Within scalar-relativistic ωB97M-V, a pair of neutral S and Bi atoms in vacuum (lowest-energy state found, classical scattering from the repulsive branch, as a function of c.m. collision energy) (remark: not checked against measurements) is found to have a momentum-transfer cross section (at 100 eV) of 4.66 Å², a momentum-transfer cross section (at 300 eV) of 2.83 Å², a momentum-transfer cross section (at 1000 eV) of 1.51 Å² and a momentum-transfer cross section (at 3000 eV) of 0.762 Å².

a pair of neutral Zr and Ta atoms in vacuum (lowest-energy state found, classical scattering from the repulsive branch, as a function of c.m. collision energy) was studied in scalar-relativistic PBE0 (remark: not checked against measurements), where its momentum-transfer cross section (at 100 eV) equals 4.79 Å², its momentum-transfer cross section (at 300 eV) equals 3.20 Å², its momentum-transfer cross section (at 1000 eV) equals 1.86 Å² and its momentum-transfer cross section (at 3000 eV) equals 1.04 Å².

Within scalar-relativistic r2SCAN, a pair of neutral B and Ir atoms in vacuum (lowest-energy state found, classical scattering from the repulsive branch, as a function of c.m. collision energy) (remark: not checked against measurements) is found to have a momentum-transfer cross section (at 100 eV) of 2.49 Å², a momentum-transfer cross section (at 300 eV) of 1.50 Å², a momentum-transfer cross section (at 1000 eV) of 0.729 Å² and a momentum-transfer cross section (at 3000 eV) of 0.334 Å².

Within scalar-relativistic LDA, a pair of neutral K and Xe atoms in vacuum (lowest-energy state found, classical scattering from the repulsive branch, as a function of c.m. collision energy) (remark: not checked against measurements) is found to have a momentum-transfer cross section (at 100 eV) of 5.25 Å², a momentum-transfer cross section (at 300 eV) of 3.00 Å², a momentum-transfer cross section (at 1000 eV) of 1.46 Å² and a momentum-transfer cross section (at 3000 eV) of 0.714 Å².